a free-standing (001) film of 6 cation layers cut from tetragonal (P42/nmc) Hf0.5Zr0.5O2, indexed on a 3.6 × 3.6 × 5.2 Å cell, Hf and Zr in alternate planes, with 3 H2O taken up on each face per 26 Å² cell by LDA on r²SCAN+rVV10 geometries (remark: the same calculation in r2SCAN+rVV10 missed its lab check; the film left that phase as it relaxed, and what it became depends on the search) => energy change from the bare film (per H2O taken up, negative if favorable) -1.505 eV
P21/c Hf0.5Zr0.5O2 co-doped with 6.25% Gd and 3.12% Ti on the cation sublattice, charge-compensated by vacancies on 1.56% of O sites, zero stress, one Zr15Hf14Gd2TiO63 special quasirandom structure (SQS) by DFT (PBEsol) (remark: not checked against measurements) => energy relative to the polar Pca21 phase -48.1 meV per formula unit